## amorphous-phase InGaZnO4, In atom (bonded to 5 O; 3.04 Å from the defect) at interstitial H (charge +1; as a hydroxyl; nearest metals Ga at 2.3 Å, In at 2.7 Å, In at 2.8 Å, Ga at 2.8 Å and In at 3.0 Å)
HSE06 on r2SCAN geometries results
remark: such values missed their lab check, which had only other elements; a learned potential made the glass
QCC C_Q for In-115: 296 MHz

## amorphous indium gallium zinc oxide with an atomic ratio of In:Ga:Zn = 3:1:1, In atom (bonded to 5 O and 1 H; to 6 O without the defect; 1.92 Å from the defect) at an O vacancy holding two H (charge 0; as two H on metals; the missing O was bonded to 3 In and 1 Ga; nearest metals Ga at 1.8 Å, In at 2.3 Å, In at 2.7 Å, In at 2.7 Å and In at 3.4 Å)
HSE06 on r2SCAN geometries results
remark: such values missed their lab check, which had only other elements; a learned potential made the glass
QCC C_Q for In-115: 179 MHz